Computed values

Q: What does DFT-PBEsol give for CMoNTi$_{3}$ (space group Amm2)?
A: The unit-cell edge length a is 3.036 Å, the length of lattice vector b is 6.972 Å, the length of lattice vector c is 6.964 Å, the crystallographic density D<sub>x</sub> is 5.984 g/cm³ and the mean nearest-neighbour distance is 2.057 Å.

Task: estimate the optB88-vdW result for TaRu<sub>3</sub> (space group Pm-3m).
Answer: computed band-gap energy 0.00 eV